formula & space group & case & theory & remark & result \\
\hline
a-InGaZnO$_4$ obtained at a quenching rate of 270 K ps⁻¹ & - & In atom (bonded to 5 O at 2.07 to 2.21 Å), quenched structure 7, no defects & HSE06 on r2SCAN geometries & such values missed their lab check, which had only other elements; a learned potential made the glass & quadrupole coupling C_Q of ¹¹⁵In 138 MHz \\
(40$\bar{4}$3) twin–matrix interface in WC-type WC & - & - & DFT (PBEsol) & not checked against measurements & grain boundary energy 3.636 J/m² \\
wurtzite Al0.67Sc0.33N with Gd on 16.7% of the cation sites & - & stress-free, one quasi-random Al24Sc16Gd8N48 cell, uniform polarization reversal through the layered hexagonal structure & DFT (r2SCAN) & - & spontaneous polarization (half the charge switched along c) 94.3 μC/cm² \\
β-Si3N4(0001) with 6.0 OH and 6.0 NH per nm² & - & etch step (*N)2(*NH)Si(OH) + HF(g) → (*N)(*NH)SiF(OH) + *NH (HF breaking the Si-N back bond (to *N)), 1.50 nm² cell & transition-state theory on HSE06-D3(BJ)//r2SCAN+rVV10 with a ωB97M-V cluster correction & r2SCAN+rVV10 missed its lab check on barriers; the surface is metastable, as it has a lower form & log10 of the rate of crossing the barrier in s⁻¹ (from the gas at 1 Torr, per free site, 25 °C) -12.2; log10 of the rate of crossing the barrier in s⁻¹ (from the gas at 1 Torr, per free site, 250 °C) -6.1; log10 of the rate of crossing the barrier in s⁻¹ (from the gas at 1 Torr, per free site, 600 °C) -2.7; log10 of the rate constant of crossing the barrier in s⁻¹ (from the adsorbed state, 25 °C) -9.4; log10 of the rate constant of crossing the barrier in s⁻¹ (from the adsorbed state, 250 °C) -0.2; log10 of the rate constant of crossing the barrier in s⁻¹ (from the adsorbed state, 600 °C) 4.6 \\
CuAl2 & I4/mcm & O trapped at a vacancy of Cu, O next to 4 Al & DFT (r2SCAN) & - & Bader charge of O -1.84 e; Bader volume of O 13.6 Å³ \\
fcc-Rh(100) with post-deposition-annealed O, 4.3 atoms/nm² placed at random & - & mean of 2 realizations, slab cross-section 116 Å² & r2SCAN + Boltzmann transport & this method missed its lab check; the samples are probably one ordered structure & diffuseness 1 - p of electron scattering (share of drift momentum lost, 0 if specular) 0.971; added resistivity times thickness per surface of a thick film 6.47 μΩ cm nm \\
amorphous Al2O3 with 7.2 OH per nm² & - & reaction [C2H3O2]* + Ru(tmm)(CO)3 → [C2H3O2]Ru(tmm)(CO)2* + CO (Ru(tmm)(CO)3 = tricarbonyl(trimethylenemethane)ruthenium) at a full inhibitor layer of acetic acid (bound by AcOH + OH* → C2H3O2* + H2O; 5.4 per nm²), less one molecule per cell,, 1.11 nm² cell & optB88-vdW//r2SCAN+rVV10 & not checked against measurements; one patch of a glass that a learned potential made; the reference layer relaxed to a lower form; the slab has a lower form & reaction energy (from the separated reactants to the adsorbed products) 0.42 eV; reaction energy (from the separated reactants to the separated products) 0.72 eV \\
a-GaZnO (Ga:Zn = 1:1) & - & O atom (bonded to 2 Ga and 1 Zn; 2.75 Å from the defect) at an O vacancy holding one H (charge +1; as H on metal; the missing O was bonded to 2 Ga and 2 Zn; nearest metals Ga at 1.8 Å, Zn at 2.0 Å, Ga at 2.5 Å, Zn at 2.7 Å and Zn at 2.9 Å) & DFT (r2SCAN) & not checked against measurements; a learned potential made the glass; without the cell's charged background, about 0.2 eV higher per unit of positive charge; with the core hole its sign may differ & initial-state O 1s binding-energy shift (relative to its element's mean in the defect-free film) 0.02 eV; initial-state O 1s binding-energy shift (relative to the same atom without the defect) 0.01 eV \\
clean RuAl(110) & - & reacted RuO4 (split into O2Ru (on Al and Ru) and 2 × O (on Al and Ru)), adsorption density 1.00 nm⁻² & r2SCAN on r2SCAN+rVV10 geometries & other products may be lower & work function with the adsorbate 5.53 eV \\
the reaction 2 Ni(acac)2(g) + SiCl4(g) + 16 H2(g) → Ni2Si(s) + 10 C2H4(g) + 4 HCl(g) + 8 H2O(g) & - & acac: acetylacetonate & ωB97M-V with measured sublimation enthalpies and rev-vdW-DF2's formation energy of the solid & this method missed its lab check & reaction enthalpy at 298 K 1.74 eV \\
AlMe3 adsorbed on Si0.5Ge0.5(100)-(2×1), with one Cl on each dimer atom & - & molecular adsorbate, areal density 0.82 nm⁻² & r2SCAN+rVV10 & not checked against measurements; one random arrangement of the alloy; counts from the monomer, though the vapour can be largely dimers; at best metastable, as a reacted form is lower in r2SCAN+rVV10 & adsorption energy (negative if bound) -0.43 eV \\
SiOCH(CH$_2$N(CH$_3$)$_2$)(CH$_3$)(ad) on the copper (111) crystal face & - & - & rev-vdW-DF2 & - & net Bader charge on the adsorbate 0.31 e; work function change on adsorption (one adsorbate per 0.9 nm²) -1.12 eV; highest harmonic wavenumber of the adsorbate 3030 cm-1 \\
host Ga-O bond close to the interface of an amorphous HfO$_2$ film on amorphous InGa$_3$Zn$_2$O$_8$ & - & 2.2 Å into the amorphous InGa3Zn2O8 from interface 1, total charge 0, reaction: Ga-O + HF → Ga-F + H-O & HISS & one path at one site in one model; the bonds that change differ from those named; an end point may not be fully relaxed; more than one step, with one saddle converged; the path dips below its end; the products have a lower arrangement; not checked against measurements & reverse barrier 0.55 eV \\
a-InZnO (In:Zn = 1:1) & - & O atom (bonded to 3 In and 1 Zn; 3.31 Å from the defect) at an O vacancy (charge 0; the missing O was bonded to 1 In and 3 Zn; nearest metals Zn at 1.4 Å, Zn at 1.8 Å, Zn at 1.9 Å, In at 2.3 Å and Zn at 3.0 Å) & DFT (r2SCAN) & not checked against measurements; a learned potential made the glass; with the core hole its sign may differ & initial-state O 1s binding-energy shift (relative to its element's mean in the defect-free film) 0.18 eV; initial-state O 1s binding-energy shift (relative to the same atom without the defect) 0.01 eV \\
oxygen interstitial (O_i) in a-In-Ga-Zn-O with In:Ga:Zn = 2:1:2 & - & at a site where it rests at charge 0 as a peroxide ion, with O bonded to Ga at 1.93 Å, In at 2.32 Å, In at 2.50 Å, and O bonded to Ga at 1.99 Å, Zn at 2.05 Å, Fermi level at the conduction band minimum, against ½O2 & HISS & a learned potential made the glass; not checked against measurements, and a related check on crystals missed; one site in one model; includes a lasting rearrangement of the glass & formation energy (charge -2) -1.37 eV \\
amorphous 1:1:4 indium-gallium-zinc oxide & - & O atom (neighbours Zn at 1.90 Å (which has 4 O), Zn at 1.90 Å (4 O), In at 2.10 Å (5 O)), quenched structure 1, no defects & r2SCAN ΔSCF & not checked against measurements; a learned potential made the glass & core-level O 1s binding-energy shift (relative to its element's mean in the defect-free film) -0.64 eV \\
bare TiN(100) & - & reaction RuO4 → RuO3* + O* at a full inhibitor layer of HCOOH (bound by HCOOH → CHO2* + ½ H2; 5.6 per nm²), 1.78 nm² cell, gas at 10 Pa & transition-state theory on optB88-vdW//r2SCAN+rVV10 & not checked against measurements; its electronic state is in doubt; the adsorbed precursor is ionized, so this holds only at about one per cell; with estimated vibrations & log10 of the rate constant of the reaction from the adsorbed state in s⁻¹ (250 °C) 3.6 \\
Σ25 (534)[11-2] symmetric tilt grain boundary in bcc Mo & - & - & LAK + Landauer transport & the same calculation in r2SCAN missed its lab check & specific resistance 0.815 fΩ m²; mean electron reflection probability 48.5 %; Landauer conductance per area 0.5953 ×10¹⁵ S/m² \\
zinc-blende indium(III) phosphide & - & phosphorus–indium divacancy (V$_{P}$–V$_{In}$), lowest-energy structure taken separately for each charge & DD-r2SCAN & - & relaxation volume (charge -2, Fermi level at the valence band top) -30.6 Å³; relaxation volume (charge -2, Fermi level at the conduction band bottom) -58.7 Å³; slope of the formation energy with tensile biaxial strain in the (001) plane (charge -2, Fermi level at the valence band top, minimum over orientations) 98 meV/%; slope of the formation energy with tensile biaxial strain in the (001) plane (charge -2, Fermi level at the valence band top, maximum over orientations) 174 meV/%; slope of the formation energy with tensile strain under uniaxial stress along [110] (charge -2, Fermi level at the valence band top, minimum over orientations) 45 meV/%; slope of the formation energy with tensile strain under uniaxial stress along [110] (charge -2, Fermi level at the valence band top, maximum over orientations) 127 meV/% \\
Sc(CH3NC(CH3)NCH2)Cp2 adsorbed on Sc/Si-terminated ScSi(010) (axes c < a < b) & - & - & r2SCAN+rVV10//rev-vdW-DF2 & the same calculation in rev-vdW-DF2 missed its lab check; the program warned about an electronic state & formation energy (against Sc(s), CH4(g), NH3(g) and H2(g)) 12.23 eV \\
interstitial O at the coincidence interface of CoAl(110) with Si-terminated 3C-SiC(111) & - & area per solute 0.90 nm², supercell with 8:11 surface cells, rotation angle 12.4°, in-plane strains in SiC of 3.1% and -3.3% & DFT (r2SCAN) & not checked against measurements; an idealized interface, with no sites tried inside the SiC; may not be fully relaxed; the host has moments that may be an artifact; the interface was relaxed in a higher electronic state & free-surface segregation energy from an interstitial site in bulk CoAl (negative if bound) (solute on the CoAl fracture surface) -3.45 eV \\
amorphous SiO$_2$ surface bearing 4.1 OH groups per nm² & - & (benzene)(1,3-cyclohexadiene)ruthenium adsorbed on a full inhibitor layer of (dimethylamino)trimethylsilane (bound by SiMe3(NMe2) + H* → SiC3H9* + C2H7N; 2.8 per nm²), simulation cell cross-section 1.45 nm² & transition-state theory on rev-vdW-DF2//r2SCAN+rVV10 & not checked against measurements; one patch of a glass that a learned potential made; the slab has a lower form; with estimated vibrations & log10 of the rate constant of molecular desorption in s⁻¹ (150 °C) 12.7 \\
CH$_2$N(ads) → CH$_2$(ads) + N(ads) on the Co(0001) surface & - & - & harmonic transition-state theory on RPBE//rev-vdW-DF2 & - & log10 of the forward rate constant in s⁻¹ (200 °C) -1.9; log10 of the forward rate constant in s⁻¹ (300 °C) 0.7; log10 of the forward rate constant in s⁻¹ (400 °C) 2.6; log10 of the backward rate constant in s⁻¹ (300 °C, per site at unit coverages) 3.1 \\
amorphous HfO$_2$, initial OH coverage 6.7 nm⁻², adsorbed HF amount 6.7 nm⁻² & - & removal of one surface atom as H2O(g), 1.20 nm^2 surface supercell & r2SCAN+rVV10 & not checked against measurements; a rebuilt layer, which a real surface needn't reach; an upper bound; one patch of a glass that a learned potential made & removal energy (at the easiest site found, with any ligands taken from the surface) 0.89 eV \\